Simulation summary

Crystal & Space group & Functional & Electronic permittivity by r2SCAN \\
\hline
MgHgSi2O6 & C2/c & r2SCAN meta-GGA & 3.24 \\